DFT results

## (010) gamma-TeO<sub>2</sub> surface (P2<sub>1</sub>2<sub>1</sub>2<sub>1</sub>), 10.2 Å thin film
r2SCAN results
calculated band gap: 3.26 eV
experiment: bulk TeO2 (P41212): optical gap 3.5 eV

## Fe, (110) film, about 8 Å thick, with Ni for the outermost Fe
PBE results
calculated band gap: 0.00 eV

## V<sub>2</sub>WGe<sub>6</sub> (C222)
PET-OMAD-S (machine-learned potential) results
volume: 14.4 Å³ per atom

## WMoSe<sub>2</sub>Te<sub>2</sub> (P-6m2), neutral W<sub>Mo</sub> defect, 24-atom supercell, referenced to the pure elements
rev-vdW-DF2 results
formation energy: 0.66 eV

## NbTi3O8 (Cmmm), neutral O vacancy (site 3 of 3), 24-atom cell
GFN1-xTB (tight binding) results
density of states within about 0.4 eV of the Fermi level: 0.787 states/eV per atom

## Al<sub>3</sub>InGa<sub>2</sub>P<sub>2</sub>Sb<sub>4</sub> (C2)
r²SCAN+rVV10 results
calculated band gap: 0.58 eV

## (100) ZrO<sub>2</sub> surface (P4<sub>2</sub>/nmc), 3.6 Å thin film
HSE06@PBE results
calculated smallest direct gap: 5.487 eV
experiment: ZrO2 (tetragonal, P42/nmc): smallest direct gap 5.87 eV (film, nanostructure, 5 nm layers in Al2O3 nanolaminate, Al2O3 absorption subtracted, optical transmission and reflection)

## BaZnO<sub>2</sub> (P3<sub>1</sub>21)
PBE results
lattice constant a: 5.970 Å
lattice constant c: 6.826 Å
density: 5.550 g/cm³
mean distance to the nearest neighbour: 2.135 Å
mean distance from Ba to its 4 nearest neighbours: 2.708 Å
experiment: a = 5.927 Å (hexagonal, distorted low-quartz type)

## Cd<sub>3</sub>F<sub>2</sub>Cl<sub>4</sub> (I4/mmm)
PET-MAD-S 1.6 (machine-learned potential) results
formation energy: -1.59 eV per atom

## ZrCuSiAs (P4/nmm)
PBE results
remark: doubtful: it includes the strain energy of another functional's geometry
formation energy: -0.62 eV per atom

## Bi5SbTe9 (Cm), sheet, 1 layer
r²SCAN+D4 results
ionization potential: 5.42 eV

## Sc3InN4 (Fmmm)
PBE results
lattice constant a: 6.438 Å
lattice constant b: 9.176 Å
lattice constant c: 12.92 Å

## (11-20) VBC surface (P-6m2), 5.5 Å thin film
LDA results
density of states within about 0.2 eV of the Fermi level: 0.572 states/eV per atom

## (110) CsCl-type RuTi surface, 6.5 Å thin film
PBEsol results
work function: 4.67 eV

## FeNi (R-3m)
PBEsol results
lattice constant a: 2.471 Å
lattice constant c: 12.21 Å

## (010) monoclinic Cd₃SSeTe surface (#8), 4.4 Å thick layer
SevenNet-l3i5 (machine-learned potential) results
surface energy: 0.19 J/m²

## Nb<sub>6</sub>PbSi (Pm-3)
PBEsol results
volume: 17.4 Å³ per atom

## TiSSe (P3m1), nanosheet, 4 layers thick
PBE+D3(BJ) results
calculated band gap: 0.00 eV

## Ge<sub>6</sub>S<sub>3</sub>Se<sub>2</sub>Te (P3m1), neutral V<sub>Se</sub> defect (site 1 of 2), 36-atom supercell, referenced to the pure elements
PBE results
remark: doubtful: it includes the strain energy of another functional's geometry
formation energy: 2.08 eV

## (100) beta-NaFeO2-type ZnGeN<sub>2</sub> surface, 13.5 Å thin film
PBE results
calculated smallest direct gap: 1.115 eV
experiment: bulk ZnGeN2 (Pna21): band gap 3.3 eV (approximate value)

## ZnTe (F-43m), Sb<sub>Te</sub> defect, 1 out of 16
LDA results
lattice constant a: 5.999 Å
mean distance from the doped site to its 4 nearest neighbours: 2.538 Å
change in volume per atom: -0.267 %

## LaYO<sub>3</sub> (Cm), neutral V<sub>O</sub> defect (site 1 of 3), +4.5% biaxial strain in the (10-10) plane, 30-atom supercell
PBE results
mean outward shift of the defect site's first shell of neighbours: 0.084 Å
largest shift of a host atom: 0.128 Å

## (100) BaCdPF surface (P4/nmm), 8.7 Å thin film
PBEsol results
electron affinity: 2.53 eV

## InAlN<sub>2</sub> (P3m1), Sn<sub>Al</sub> defect, 1 out of 9
LDA results
substitution energy: 3.52 eV

## TaNb<sub>2</sub>Co<sub>3</sub>Ge<sub>2</sub>Si (Amm2)
SevenNet-l3i5 (machine-learned potential) results
shear modulus (Hill average): 68.78 GPa
Young's modulus (Hill average): 185.6 GPa
highest zone-centre vibration of the computed cell: 419.7 cm⁻¹
energy of mixing from Nb3Co3Ge2Si and Ta3Co3Ge2Si in the P-62m structure: -1.251 meV/atom

## chalcopyrite BeSiAs2 (I-42d), (110) surface, 7.5 Å film
MACE-MPA-0 (machine-learned potential) results
surface energy: 0.82 J/m²

## Hf<sub>2</sub>Se<sub>3</sub>Te (P-3m1), N<sub>Se</sub> defect (site 1 of 3), 5.56% N doping
optB88-vdW results
density of states within about 0.4 eV of the Fermi level: 0.211 states/eV per atom

## FeOCl (Pmmn), sheet, 1 layer
rev-vdW-DF2 results
remark: not the ground state
mean distance to the nearest neighbour: 2.049 Å
height between the outermost atoms: 5.158 Å
lattice constant a: 3.251 Å
lattice constant b: 3.732 Å

## Na<sub>3</sub>Cl<sub>2</sub>I (P-3m1)
RPBE+D3 results
calculated widest gap near the Fermi level: 3.271 eV
calculated gap between filled and empty levels: 3.271 eV

## ordered Al₀.₅In₀.₅GaO₃ (#146)
PBEsol results
shear modulus (Hill average): 93.76 GPa
Young's modulus (Hill average): 243.7 GPa
highest zone-centre vibration of the computed cell: 667.1 cm⁻¹
energy of mixing from InGaO3 and AlGaO3 in the R-3 structure: 26.14 meV/atom
Poisson's ratio (Hill average): 0.300
longitudinal speed of sound in a polycrystal: 7.260 km/s

## (110) Nb<sub>2</sub>WMo<sub>2</sub> surface (C2/m), 8.5 Å thin film
PBE results
surface energy: 2.83 J/m²

## Ge3Si3N8 (C2), neutral Ge vacancy (site 2 of 2), 28-atom cell, from the pure elements
PBE+D2 results
remark: doubtful: it includes the strain energy of another functional's geometry
formation energy: 8.33 eV